## C11H11BrO2S (P-1)
r2SCAN+rVV10 results
S-site V_zz: -1.20 ×10²¹ V/m²
η of the EFG at S: 0.15
magnitude of C_Q(S): 2.01 MHz
maximum sulfur nuclear quadrupole resonance (NQR) frequency: 1.01 MHz
Br-site V_zz: 72.5 ×10²¹ V/m²
η of the EFG at Br: 0.12

## sodium calcium manganese bromide (NaCaMnBr6) (P312)
r2SCAN+U+rVV10 results
Na-site V_zz: -0.06 ×10²¹ V/m²
η of the EFG at Na: 0.00
magnitude of C_Q(Na): 0.141 MHz
maximum sodium nuclear quadrupole resonance (NQR) frequency: 0.070 MHz
Ca-site V_zz: 0.82 ×10²¹ V/m²
η of the EFG at Ca: 0.00